{"formula": "AuIn₅Sc", "sg": "P4/mmm, no. 123", "case": "neutral Sc_In center (12-fold site), 28-atom cell, chemical potentials of the pure elements", "xc": "mBEEF", "remark": "doubtful: it includes the strain energy of another functional's geometry", "defect formation energy [eV]": -1.19}
{"formula": "Al₃CaFe₂", "sg": "Cmcm, no. 63", "case": "neutral V_Al center (8-fold site), 24-atom cell, chemical potentials of the pure elements", "xc": "SOGGA", "remark": "doubtful: it includes the strain energy of another functional's geometry", "defect formation energy [eV]": 2.77}
{"formula": "ordered Cd₀.₅Zn₀.₅Te", "sg": "R3m, no. 160", "case": "Cu_Zn center, on 1 of 7 sublattice sites", "xc": "HSE", "remark": "doubtful: it includes the strain energy of another functional's geometry", "substitution energy [eV]": 1.56}
{"formula": "CuSb₂Y", "sg": "P4/nmm, no. 129", "xc": "HSE", "remark": "doubtful: it includes the strain energy of another functional's geometry", "energy of formation [eV/atom]": -0.77}
{"formula": "Al₃Si₂Y₂(001) slab", "sg": "C2/m, no. 12", "case": "12.9 Å slab", "xc": "r²SCAN", "calculated band gap [eV]": 0.00}
{"formula": "BrCs₂Hg", "sg": "Cmcm, no. 63", "xc": "r²SCAN", "energy of formation [eV/atom]": -1.16}
{"formula": "Ba₅InPt₂", "sg": "Fmmm, no. 69", "xc": "OFR2", "density of states within about 0.4 eV of the Fermi level [states/eV per atom]": 0.763}
{"formula": "AsC₂InTa₄", "sg": "P6̄m2, no. 187", "case": "Si_As center, on 1 of 4 sublattice sites", "xc": "r²SCAN", "lattice constant a [Å]": 3.239, "lattice constant c [Å]": 13.08, "mean distance from the doped site to its 6 nearest neighbours [Å]": 2.613, "change in volume per atom [%]": -0.354}